First-principles data

Crystal, Space group, System, Functional, Remark, Result
reaction of NH₃ with Si(OH)₂(GeH₃)₂ in water to give Si(OH)₂(NH₂)(GeH₃) and GeH₄, -, "1 molar in pure water, molecules treated as undissociated, explicit solvent omitted", ωB97M-V/C-PCM//B3LYP-D4, checked against only a few measurements, ΔG of reaction (25 °C) -62.5 kJ mol⁻¹
hydroxylated (010) face of beta-Ga₂O₃ bearing 5.8 terminal and 5.8 bridging OH groups per square nanometer, -, surface O atom (bonded to 4 Ga; 3.3 Å below the surface's top heavy atom; one of 4 alike), r2SCAN on r2SCAN+rVV10 geometries, -, "Bader charge on O in the ground state -1.30 e; final-state Bader charge of O, including the core-hole charge -0.81 e; difference between the highest and lowest initial-state O 1s shifts of like atoms 0.06 eV"
the gas-phase dissociative electron attachment e⁻ + BCl2(NHMe) → BCl2 + NHMe⁻, -, -, PBE0-D3(BJ)//ωB97X-D3(BJ), not checked against measurements, thermochemical threshold E_th(0 K) 5.18 eV
amorphous HfO₂ with 6.7 OH groups/nm², -, "surface O atom (bonded to H and 2 Hf, and to Hf of the adsorbate; donating an H bond to O; 2.5 Å below the adsorbate-free surface's top heavy atom) beside intact adsorbed HfF4, surface coverage 0.84 nm⁻²", r2SCAN+rVV10, "one small patch, and a learned potential made the glass", d(O–H) 1.03 Å; minimum bond distance r_min(O–Hf) 2.11 Å; max. O-Hf bond distance 2.33 Å; bond length between surface O and adsorbate Hf 2.34 Å; H···O distance as donor D in D–H···O 1.45 Å
rhombohedral YOF, R-3m, Mo on Y's site, DD-RSH-CAM, -, "r_min(Mo–O), charge state q = -3 2.10 Å; off-centre displacement of the Mo atom at charge -3 1.05 Å; r_min(Mo–O), charge state q = -4 2.13 Å; off-centre displacement of the Mo atom at charge -4 0.99 Å; r_min(Mo–O), charge state q = -5 2.11 Å; off-centre displacement of the Mo atom at charge -5 0.66 Å"
amorphous SiO₂ with 4.1 OH/nm², -, "reaction O-H* + HfI4 → O-HfI3* + HI at a full inhibitor layer of (dimethylamino)trimethylsilane (bound by SiMe3(NMe2) + H* → SiC3H9* + C2H7N; 2.8 per nm²), in-plane cell area 1.45 nm²", HSE06-D3(BJ)//r2SCAN+rVV10, not checked against measurements; an unconfirmed saddle; one patch of a glass that a learned potential made; the slab has a lower form, "transition-state energy referenced to the reactants at infinite separation 1.22 eV; transition-state energy relative to the adsorbed state 1.89 eV; transition-state energy difference between the inhibited and uninhibited surfaces (inhibited − uninhibited, each at its best site) 2.16 eV"
zinc-blende InP, F-43m, "Sb on In's site, neutral, 1e20 defects/cm³, 300 K, relaxation-time approximation", r2SCAN + T-matrix and Boltzmann transport, this method missed its lab check, frequency below which phonons contribute 50% of κ_L 2.0 THz; phonon MFP at 50% thermal conductivity accumulation 140 nm
gaseous FeI2(CO)2⁺, -, "quartet, rearranged, cation of: dicarbonyldiiodoiron", B2GP-PLYP-D3(BJ)//ωB97X-D3(BJ), -, electronic energy difference (sextet minus quartet) 0.12 eV